Simulation summary

Compound, Space group, Theory, Atomic volume [Å³ per atom]
AcAlLi2SSe2Te, "P1, #1", DFT-PBEsol, 24
IrMo3, "Pm-3n, #223", DFT-PBEsol, 15